Computed values

Bi2GaSbTe6, ultrathin sheet, in the unit cell of Bi2InSbTe6
functional: r2SCAN
electron affinity (EA): 4.46 eV

Zr2PtSe6, ultrathin sheet, in the unit cell of HfZr2Se6
functional: LDA
electron affinity (EA): 5.02 eV

ordered Sn0.5Ge0.5S2, ultrathin sheet, uniaxially strained in-plane by +2%, normal to a shortest lattice vector, remaining dimensions unchanged
functional: HSEsol
electron affinity (EA): 5.53 eV

GaTe, ultrathin sheet, both in-plane lattice constants changed by +1%
functional: r2SCAN
electron affinity (EA): 3.76 eV

PbO, ultrathin sheet
functional: r2SCAN+D3(BJ)
electron affinity (EA): 2.22 eV

Zr3S5Se, ultrathin sheet
functional: PBEsol
electron affinity (EA): 5.30 eV

SnPtS4, sheet
functional: r2SCAN
electron affinity (EA): 4.98 eV

MoSSe, ultrathin sheet
functional: HSE06@PBE
remark: doubtful
electron affinity (EA): 3.14 eV

SnSSe, ultrathin sheet
functional: LDA
remark: doubtful
electron affinity (EA): 5.66 eV

BiSbSe3, ultrathin sheet
functional: HSE06
remark: doubtful
electron affinity (EA): 4.88 eV

SnS2, ultrathin sheet
functional: PBEsol
electron affinity (EA): 5.21 eV

ordered W0.5Mo0.5O3, ultrathin sheet, both in-plane lattice constants changed by +4.5%
functional: rVV10
remark: doubtful
electron affinity (EA): 7.04 eV